DFT results

WAlC2 (P3m1, No. 156) was studied in DFT-r2SCAN, where its resistivity–mean free path product in the basal plane equals 17.88 10⁻¹⁶ Ω m² and its ρλ along the c-axis equals 12.90 10⁻¹⁶ Ω m².
TiHfCN (P3m1, No. 156) was studied in DFT-r2SCAN, where its resistivity–mean free path product in the basal plane equals 20.59 10⁻¹⁶ Ω m² and its ρλ along the c-axis equals 7.718 10⁻¹⁶ Ω m².
rock salt TaC (Fm-3m, No. 225) (under biaxial strain of -0.8% in the (001) plane) was studied in DFT-r2SCAN, where its resistivity–mean free path product in the basal plane equals 6.870 10⁻¹⁶ Ω m², its ρλ along the c-axis equals 6.994 10⁻¹⁶ Ω m², its strain energy equals 3.436 meV atom⁻¹ and its mean in-plane normal stress in the tension-positive convention equals -6.498 GPa.
gamma-TiAl (P4/mmm) (-3% biaxial strain in the (001) plane) was studied in DFT-PBEsol, where its resistivity–mean free path product in the basal plane equals 7.543 10⁻¹⁶ Ω m², its ρλ along the c-axis equals 9.010 10⁻¹⁶ Ω m² and its mean in-plane normal stress in the tension-positive convention equals -5.682 GPa.
Ti2Li (I4/mmm, No. 139) was studied in DFT-PBE, where its resistivity–mean free path product in the basal plane equals 16.70 10⁻¹⁶ Ω m² and its ρλ along the c-axis equals 13.01 10⁻¹⁶ Ω m².
Within DFT-PBEsol, hexagonal close-packed Ti (external pressure of 6 GPa) is found to have a resistivity–mean free path product in the basal plane of 12.09 10⁻¹⁶ Ω m² and a ρλ along the c-axis of 9.308 10⁻¹⁶ Ω m².
IrPtNiAl3 (P4mm, No. 99) was studied in DFT-PBEsol, where its resistivity–mean free path product in the basal plane equals 11.82 10⁻¹⁶ Ω m², its ρλ along the c-axis equals 15.19 10⁻¹⁶ Ω m², its polycrystalline Poisson's ratio ν (Hill average) equals 0.337, its longitudinal sound speed in the polycrystalline material equals 5.252 km s⁻¹, its polycrystalline transverse sound velocity equals 2.603 km s⁻¹ and its Θ_D (elastic) equals 368.5 K.
TiCoIr2 (P4mm, No. 99) was studied in DFT-r2SCAN, where its resistivity–mean free path product in the basal plane equals 8.332 10⁻¹⁶ Ω m² and its ρλ along the c-axis equals 15.22 10⁻¹⁶ Ω m².
Within DFT-PBEsol, fluorite-type CoSi2 (-1% strain applied along the [001] axis) is found to have a resistivity–mean free path product in the basal plane of 9.121 10⁻¹⁶ Ω m², a ρλ along the c-axis of 9.427 10⁻¹⁶ Ω m², a strain energy of 0.581 meV atom⁻¹ and a uniaxial tensile stress (negative in compression) of -1.518 GPa.
Pd ([001] axis strained by +2.4%, remaining dimensions unchanged) was studied in DFT-r2SCAN, where its resistivity–mean free path product in the basal plane equals 4.499 10⁻¹⁶ Ω m², its ρλ along the c-axis equals 4.390 10⁻¹⁶ Ω m², its strain energy equals 5.471 meV atom⁻¹ and its uniaxial tensile stress (negative in compression) equals 4.758 GPa.
Within DFT-r2SCAN, Ru2CuNi (P3m1, No. 156) is found to have a resistivity–mean free path product in the basal plane of 6.732 10⁻¹⁶ Ω m² and a ρλ along the c-axis of 8.741 10⁻¹⁶ Ω m².
Ag2InGe (P4/mmm) was studied in DFT-r2SCAN, where its resistivity–mean free path product in the basal plane equals 8.761 10⁻¹⁶ Ω m² and its ρλ along the c-axis equals 11.42 10⁻¹⁶ Ω m².
Cu3Au-type Pt3In (under biaxial strain of -0.5% in the (001) plane) was studied in DFT-PBEsol, where its resistivity–mean free path product in the basal plane equals 9.262 10⁻¹⁶ Ω m², its ρλ along the c-axis equals 9.808 10⁻¹⁶ Ω m², its strain energy equals 0.670 meV atom⁻¹ and its mean in-plane normal stress in the tension-positive convention equals -1.381 GPa.
Ti2HfCN2 (I4/mmm) was studied in DFT-PBEsol, where its resistivity–mean free path product in the basal plane equals 8.608 10⁻¹⁶ Ω m², its ρλ along the c-axis equals 7.996 10⁻¹⁶ Ω m², its polycrystalline Poisson's ratio ν (Hill average) equals 0.211, its longitudinal sound speed in the polycrystalline material equals 7.974 km s⁻¹, its polycrystalline transverse sound velocity equals 4.826 km s⁻¹ and its Θ_D (elastic) equals 728.8 K.
Within LAK, NiCuSn (I4mm, No. 107) is found to have a resistivity–mean free path product in the basal plane of 9.155 10⁻¹⁶ Ω m² and a ρλ along the c-axis of 9.711 10⁻¹⁶ Ω m².
Within DFT-PBEsol, 4H-Ag (P63/mmc, No. 194) (external pressure of 5 GPa) is found to have a resistivity–mean free path product in the basal plane of 8.268 10⁻¹⁶ Ω m² and a ρλ along the c-axis of 8.562 10⁻¹⁶ Ω m².